| Crystal | System | Method | Remark | Total electron-impact ionization cross section at 200 eV [Å²] | Total electron-impact ionization cross section at 500 eV [Å²] | Total electron-impact ionization cross section at 1000 eV [Å²] |
|---|---|---|---|---|---|---|
| gaseous SnMeF3 | name: trifluoro(methyl)tin | binary-encounter-Bethe (BEB) theory on G0W0 levels//ωB97X-D3(BJ) | not checked against measurements | 8.14 | 5.17 | 3.23 |
| gaseous BrF3 | name: bromine trifluoride | binary-encounter-Bethe (BEB) theory on G0W0 levels//ωB97X-D3(BJ) | not checked against measurements | 6.39 | 4.14 | 2.62 |